Computed values

Formula	Symmetry	Case	Method	Remark	Result	experiment
Li8Pb3	R-3m, no. 166	-	PBEsol + spin-orbit coupling	-	median phonon energy weighted by contribution to the resistivity at 77 K 6.1 meV	-
YAuTe2	Cm, no. 8	-	r2SCAN+rVV10 and r2SCAN	-	C46 8.5 GPa	-
In6MoO12	R-3, no. 148	-	r²SCAN	-	pressure dependence ∂νi/∂P of the highest-frequency vibration 4.5 cm-1/GPa; mode Grüneisen parameter of the highest-frequency phonon 0.98; lowest mode gamma of vibrations at 50 cm-1 or higher 0.38; bulk modulus 172 GPa	-
ordered Sr0.5Ca0.5AlSiN3	P1, no. 1	-	r²SCAN	-	highest longitudinal-optic (LO) polar mode frequency 1043 cm-1	-
Eu2FeH6	Fm-3m	-	r²SCAN	-	average phonon frequency ⟨ω⟩ 756 cm-1; Debye temperature ΘD based on the mean phonon frequency ⟨ω⟩ 1450 K; largest phonon DOS gap 508 cm-1; ZPVE 140.5 meV/atom; cv at 298 K 0.287 J/(g K)	-
NiCoFeO4	Imma, no. 74	T/K = 300	r2SCAN+U	-	κ_lat 39 W m-1 K-1; phonon thermal conductivity of the isotopically pure crystal 40 W m-1 K-1; κph with boundary scattering for 100 nm grains 16 W m-1 K-1; phonon thermal diffusivity Dph 13 mm²/s; heat capacity at constant volume (Cv) 3.10 MJ/(m³ K); heat-capacity-weighted anharmonic linewidth (% of frequency) 0.57	-
Ba3Zn2Si4	C2/m	-	r²SCAN	-	dimensionless electron–phonon coupling (EPC) strength λ 0.28; relative contribution of the three lowest phonon branches to λ 10 %; superconducting transition temperature 0.00 K; Tc^aniso 0.00 K; electronic specific heat coefficient γ including electron-phonon enhancement 6.7 mJ/(K² mol of formula units); spin-summed Fermi-level DOS 0.25 per eV per atom	-
Sn3(PO4)F3	R3	-	r²SCAN	-	formation energy -2.17 eV per atom	-
La3GaO6	Cmc21	holes	HSE06 + spin-orbit coupling	-	thermopower S with 1e+18 carriers/cm³ at 900 K 812 uV/K; thermopower S with 1e+19 carriers/cm³ at 900 K 614 uV/K; thermopower S with 1e+20 carriers/cm³ at 900 K 416 uV/K; thermopower S with 1e+21 carriers/cm³ at 900 K 221 uV/K	-
CuMn2GeS4	I-42m, no. 121	T/K = 300	r²SCAN	-	median free path of the heat carriers 21 nm; κ-weighted median phonon speed 2.0 km s⁻¹; thermal-conductivity-weighted median phonon lifetime 9.3 ps	-
Pa6NpN12	R-3, no. 148	-	r²SCAN	-	averaged Pa self-IFC 339 N/m; averaged Np self-IFC 493 N/m; averaged N self-IFC 169 N/m	-
LiBa2GaS4	P21/m, no. 11	electron transport	r2SCAN + spin-orbit coupling	-	thermopower S with 1e+18 carriers/cm³ at 300 K -407 uV/K; thermopower S with 1e+19 carriers/cm³ at 300 K -216 uV/K; thermopower S with 1e+20 carriers/cm³ at 300 K -70 uV/K	-
BaErCuS3	Cmcm, no. 63	T/K = 300	r²SCAN	-	frequency at which the normalised accumulated lattice thermal conductivity reaches 50% 58 cm-1; frequency at which the normalised accumulated lattice thermal conductivity reaches 90% 108 cm-1	-
Ba3CdTa2O9 (barium cadmium tantalate)	P-3m1, no. 164	electron transport	r2SCAN + spin-orbit coupling	-	maximum PF/τ at 300 K 8.9 ×10¹⁰ W/(m K² s); maximum PF/τ at 600 K 28 ×10¹⁰ W/(m K² s); maximum PF/τ at 900 K 43 ×10¹⁰ W/(m K² s)	-
Sc2OSe2	C2/m, no. 12	-	r²SCAN	-	averaged Sc self-IFC 165 N/m; averaged O self-IFC 186 N/m; averaged Se self-IFC 106 N/m	-
ZrSe2 (zirconium diselenide)	P63mc, no. 186	electron transport	r2SCAN + spin-orbit coupling	The undoped crystal's own electrons and holes change the coefficient by 10 μV/K or more up to 10¹⁸ per cm³ at 600 K and up to 10¹⁹ at 900 K, and the second set's often at heavier doping and lower temperature too. Those values hang on the gap, and on giving electrons and holes the same relaxation time. r2SCAN usually makes a gap too narrow. HSE06 gives these bands a gap of 0.92 eV	maximum PF/τ at 300 K 43 ×10¹⁰ W/(m K² s); maximum PF/τ at 600 K 81 ×10¹⁰ W/(m K² s); maximum PF/τ at 900 K 120 ×10¹⁰ W/(m K² s)	-
Y7ScO12	C2/c, no. 15	p-type carriers	r2SCAN + spin-orbit coupling	The holes are so heavy that they may hop rather than move in bands, which the calculation assumes	maximum PF/τ at 300 K 13 ×10¹⁰ W/(m K² s); maximum PF/τ at 600 K 15 ×10¹⁰ W/(m K² s); maximum PF/τ at 900 K 15 ×10¹⁰ W/(m K² s)	-
Co3B7O13I	R3c, no. 161	-	r2SCAN+U	-	largest phonon frequency in the Brillouin zone 1378 cm-1; maximum ωLO(Γ) 1378 cm-1; average phonon frequency ⟨ω⟩ 607 cm-1; Debye temperature ΘD based on the mean phonon frequency ⟨ω⟩ 1164 K; largest phonon DOS gap 154 cm-1; ZPVE 112.8 meV/atom	-
Sr2NCl	R-3m	-	r²SCAN	-	nearest-neighbour bond length d(Sr–N) 2.61 Å; nearest-neighbour bond length d(Sr–Cl) 3.13 Å	-
ReO3-type scandium fluoride	-	p-type carriers	r2SCAN + spin-orbit coupling	-	thermopower S with 1e+18 carriers/cm³ at 600 K 882 uV/K; thermopower S with 1e+19 carriers/cm³ at 600 K 684 uV/K; thermopower S with 1e+20 carriers/cm³ at 600 K 485 uV/K; thermopower S with 1e+21 carriers/cm³ at 600 K 287 uV/K	-
BaGa2O4 (barium gallate)	Ama2, no. 40	-	r²SCAN	-	averaged Ba self-IFC 89 N/m; averaged Ga self-IFC 386 N/m; averaged O self-IFC 227 N/m	-
Ca2PI	R-3m, no. 166	-	r2SCAN+rVV10	-	vibrational Helmholtz free energy at 50 K 29 meV/atom; vibrational Helmholtz free energy at 100 K 25 meV/atom; vibrational Helmholtz free energy at 200 K 4 meV/atom; vibrational Helmholtz free energy at 298 K -28 meV/atom; vibrational Helmholtz free energy at 600 K -168 meV/atom; vibrational Helmholtz free energy at 1000 K -414 meV/atom	-
D022 titanium trialuminide	-	-	r²SCAN	-	pressure dependence ∂νi/∂P of the highest-frequency vibration 4.5 cm-1/GPa; mode Grüneisen parameter of the highest-frequency phonon 1.43; lowest mode gamma of vibrations at 50 cm-1 or higher 1.43; bulk modulus 115 GPa	bulk modulus = 105.6 GPa (tI8, polycrystal, average of single-crystal constants)
hexagonal YGaO3	P63cm, no. 185	-	r²SCAN	-	Kurtz–Perry effective second-harmonic generation coefficient dKP 0.47 pm/V; maximum SHG coefficient d for parallel pump and harmonic polarizations 0.76 pm/V; Miller's delta 0.019 pm/V	-